crystal & symmetry & case & functional & remark & result \\
\hline
La3Ge3Cl2 & C2/m & holes & r²SCAN + SOC & The undoped crystal's own electrons and holes change the coefficient by 10 μV/K or more up to 10²¹ per cm³ at 300 K, up to 10²¹ at 600 K and up to 10²¹ at 900 K, and the second set's often at heavier doping and lower temperature too. Those values, of which some even have their sign reversed, hang on the overlap, and on giving electrons and holes the same relaxation time. r2SCAN can close a real gap. HSE06 gives these bands no gap & 600 K Seebeck coefficient when doped to 1e+18 carriers per cubic centimeter -20 μV/K; 600 K Seebeck coefficient when doped to 1e+19 carriers per cubic centimeter -20 μV/K; 600 K Seebeck coefficient when doped to 1e+20 carriers per cubic centimeter -21 μV/K; 600 K Seebeck coefficient when doped to 1e+21 carriers per cubic centimeter -29 μV/K \\
Cu$_{2}$ZnSiTeSe$_{3}$ & No. 8 & electrons as charge carriers & r²SCAN + SOC & The undoped crystal's own electrons and holes change the coefficient by 10 μV/K or more up to 10¹⁸ per cm³ at 900 K, and the second set's often at heavier doping and lower temperature too. Those values hang on the gap, and on giving electrons and holes the same relaxation time. r2SCAN usually makes a gap too narrow. HSE06 gives these bands a gap of 1.27 eV & 600 K Seebeck coefficient when doped to 1e+18 carriers per cubic centimeter -398 μV/K; 600 K Seebeck coefficient when doped to 1e+19 carriers per cubic centimeter -225 μV/K; 600 K Seebeck coefficient when doped to 1e+20 carriers per cubic centimeter -102 μV/K \\
Cd(CH4N2S)2(SCN)2 & P-1 & - & r²SCAN+rVV10 & - & average on-site IFC (Cd) 90 N/m; average on-site IFC (C) 773 N/m; average on-site IFC (N) 782 N/m; average on-site IFC (H) 261 N/m; average on-site IFC (S) 215 N/m \\
brownmillerite-type Ca$_{2}$MnFeO$_{5}$ & - & - & r²SCAN+U & - & Fe–O nearest-neighbor distance 1.85 Å; Mn–O nearest-neighbor distance 1.91 Å; Ca–O nearest-neighbor distance 2.31 Å \\